hafnium zirconium niobium nitride (HfZrNb2N4) [P2/m, monoclinic] by PBE => volume 11.3 Å³/atom
Pd-Al-Sn compound PdAl2Sn2 [P-3m1, trigonal] by PET-OMat-S (machine-learned potential) => volume 21.8 Å³/atom
gallium aluminum nitride (GaAlN2) [P3m1, trigonal] by r2SCAN => volume 10.9 Å³/atom
Mg2SnSiO6 [R3, rhombohedral], +1.5% equibiaxial strain in (0001) by PBE => volume 10.5 Å³/atom